Calculated properties

- NiCp2 adsorbed on bare Ru(0001), molecularly adsorbed at 0.99 per nm²: vdW-DF2 (remark: partly dissociated, with a bond stretched by over 18%) shortest bond from adsorbate Ni to surface Ru 2.43 Å